Simulation summary

Task: estimate the HSE06 hybrid DFT result for an O vacancy (charge +1; the missing O was bonded to 3 In and 1 Zn; nearest metals In at 2.2 Å, In at 2.3 Å, Zn at 2.6 Å, In at 2.6 Å and Ga at 3.3 Å) in amorphous 4:1:1 indium-gallium-zinc oxide (remark: not checked against measurements; a learned potential made the glass; it may ionize in a larger cell).
Answer: energy relative to the mean of the two neighbouring charge states (positive if this form is never stable) 1.00 eV

Q: What does r2SCAN + T-matrix and Boltzmann transport give for Na incorporated on the Sn sublattice in tetragonal rutile stannic oxide (charge -3, no free-carrier scattering, 1e20 defects/cm³) (remark: this method missed its lab check on dopants that give free carriers; the defect's scattering is probably a little low; the change in the bonds probably reaches beyond the atoms calculated)?
A: The mean phonon-defect scattering rate from the force-constant change alone (1.5 THz) is 1.3 ns⁻¹, the mean phonon-defect scattering rate from the force-constant change alone (2 THz) is 6.5 ns⁻¹, the mean phonon-defect scattering rate from the force-constant change alone (3 THz) is 82 ns⁻¹, the mean phonon-defect scattering rate from the force-constant change alone (4 THz) is 110 ns⁻¹, the mean phonon-defect scattering rate from the force-constant change alone (6 THz) is 180 ns⁻¹ and the mean phonon-defect scattering rate from the force-constant change alone (8 THz) is 110 ns⁻¹.

Q: What does harmonic transition-state theory on optB88-vdW//rev-vdW-DF2 give for the reaction RuH2(PF3)3* → RuH2(PF3)2* + PF3* on Ru(0001) (remark: the same calculation in rev-vdW-DF2 missed its lab check on barriers; an earlier saddle may be higher)?
A: The log10 of the forward rate constant in s⁻¹ (200 °C) is 11.2, the log10 of the forward rate constant in s⁻¹ (300 °C) is 11.5 and the log10 of the forward rate constant in s⁻¹ (400 °C) is 11.7.

Task: estimate the HSE06 on r2SCAN geometries result for an O atom (neighbours Ga at 1.82 Å (which has 4 O), In at 2.11 Å (5 O), Zn at 2.18 Å (4 O), In at 2.22 Å (6 O); 1.58 Å from the defect) at an O vacancy (charge +2; the missing O was bonded to 1 In, 2 Ga and 1 Zn; nearest metals Zn at 2.0 Å, In at 2.1 Å, Ga at 2.2 Å, Ga at 2.3 Å and In at 3.7 Å) in amorphous In-Ga-Zn oxide (In:Ga:Zn = 3:1:2) (remark: such values missed their lab check; a learned potential made the glass; includes a lasting rearrangement of the glass).
Answer: quadrupole coupling C_Q of ¹⁷O 2.09 MHz and field-gradient asymmetry η 0.27